Simulation summary

We ran PBEsol on Ta replacing W (Ta_W) (site 1 of 2) in ordered Sr0.5Ca0.5WO4 [No. 82] (1 of 4 replaced) and found that its net spin magnetic moment per cell is 1 μ_B and its largest local magnetic moment (spin contribution) is 0.153 μ_B. We ran PBE on Cd substituting for In in InGa2AlO6 [R3] (1 in 4) and found that its net spin magnetic moment per cell is 1 μ_B and its largest local magnetic moment (spin contribution) is 0.103 μ_B. When a neutral As vacancy (V_As) (site 3 of 5) in Al4BAs5 [No. 8] (simulation box of 30 atoms) is calculated with MS2, the net spin magnetic moment per cell is 0.996 μ_B and the largest local magnetic moment (spin contribution) is 0.049 μ_B. We ran PBEsol on C replacing N (C_N) (site 5 of 8) in ordered Ge1.5Si1.5N4 [No. 9] (1 of 16 replaced) and found that its net spin magnetic moment per cell is 1 μ_B and its largest local magnetic moment (spin contribution) is 0.370 μ_B. We ran LDA on Ta replacing Hf (Ta_Hf) in 1T-hafnium(IV) selenide [No. 164] (1 of 9 replaced) (remark: doubtful) and found that its net spin magnetic moment per cell is 0.003 μ_B and its largest local magnetic moment (spin contribution) is 0.000 μ_B. When Ti substituting for Sc (site 2 of 2) in Sc2AlGaO6 [R3] (1 in 8) is calculated with PBEsol, the net spin magnetic moment per cell is 1 μ_B and the largest local magnetic moment (spin contribution) is 0.804 μ_B. When a neutral Si vacancy (site 1 of 2) in HfZrSi2O8 [I-4m2] (36-atom cell) is calculated with r2SCAN+rVV10, the net spin magnetic moment per cell is 4 μ_B and the largest local magnetic moment (spin contribution) is 0.760 μ_B. We ran PBEsol on Si replacing Bi (Si_Bi) in a sheet of BiSbTe3 (25% Si doping) (remark: doubtful: the moment doesn't fit the electron count, so bands are partly filled on this k-mesh) and found that its net spin magnetic moment per cell is 0.761 μ_B and its largest local magnetic moment (spin contribution) is 0.095 μ_B. We ran LDA on a neutral Al vacancy (V_Al) in ordered Ga0.75Al0.25P [No. 25] (simulation box of 32 atoms) (remark: doubtful: the moment doesn't fit the electron count, so bands are partly filled on this k-mesh) and found that its net spin magnetic moment per cell is 1.782 μ_B and its largest local magnetic moment (spin contribution) is 0.272 μ_B. We ran PBEsol on Pb replacing Ga (Pb_Ga) (next to 2 P and 2 Sb) in Ga3PAsSb [No. 44] (6.67% Pb doping) (remark: doubtful) and found that its net spin magnetic moment per cell is 0.210 μ_B and its largest local magnetic moment (spin contribution) is 0.021 μ_B. When a neutral P vacancy (V_P) (site 2 of 4) in In5GaP4As2 [No. 1] (simulation box of 24 atoms) is calculated with B3LYP (remark: doubtful), the net spin magnetic moment per cell is 0.500 μ_B and the largest local magnetic moment (spin contribution) is 0.070 μ_B. When Bi substituting for Se (site 1 of 3) in HfZrSSe3 [P3m1] (1 in 12) is calculated with rev-vdW-DF2 (remark: doubtful), the net spin magnetic moment per cell is 0.001 μ_B and the largest local magnetic moment (spin contribution) is 0.000 μ_B. When Ga replacing Zn (Ga_Zn) in ordered Mg0.5Zn0.5Cl2 [No. 12] (16.7% Ga doping) is calculated with PBE+D3(BJ), the net spin magnetic moment per cell is 1 μ_B and the largest local magnetic moment (spin contribution) is 0.413 μ_B. When Zr substituting for Y (site 1 of 2) in YGaAlN3 [Cm] (16.7% Zr) is calculated with PBE (remark: doubtful), the net spin magnetic moment per cell is 0.327 μ_B and the largest local magnetic moment (spin contribution) is 0.116 μ_B. When the neutral O self-interstitial (O_i) in cuprite (dicopper oxide) (simulation box of 24 atoms) is calculated with PBE, the net spin magnetic moment per cell is 1.947 μ_B and the largest local magnetic moment (spin contribution) is 0.375 μ_B. We ran LDA on Si replacing P (Si_P) (site 2 of 4) in Ca2SnP2Cl2 [No. 6] (12.5% Si doping) (remark: doubtful) and found that its net spin magnetic moment per cell is 0.333 μ_B and its largest local magnetic moment (spin contribution) is 0.201 μ_B.